Calculated properties

crystal	system	functional	remark	bond length Ru-H [Å]	shortest bond length Ru-Ru [Å]	longest bond length Ru-Ru [Å]	bond length Ru-Si (to the adsorbate) [Å]
Ru(0001), with a quarter layer of O in hcp hollows (2×2)	surface Ru atom (bonded to H and 9 Ru, and to Si of the adsorbate; 1.2 Å below the adsorbate-free surface's top heavy atom) beside intact adsorbed SiH2(NMe2)2, coverage 0.99 per nm²	r2SCAN+rVV10	at best metastable, as a reacted form is lower; a bond of the surface opens	1.69	2.58	2.81	2.64